[r2SCAN] HfMgN2 (space group I4_1/amd, No. 141): volume per atom = 11.2 A^3/atom